YIn2AlN4 [Cmmm] by TASK → computed energy gap 1.28 eV
Ni5SbTe2 [I4/mmm] by LDA → average volume per atom 16.2 Å³ per atom
GeSiCSn [P3m1] by HISS (remark: without LO-TO splitting) → highest optical phonon frequency at Γ 740 cm⁻¹
TaAgPtZn [I-4m2] by HSE06 (remark: doubtful: it relaxed to a cell whose proportions differ from the given one's by over 8%) → computed energy gap 0.00 eV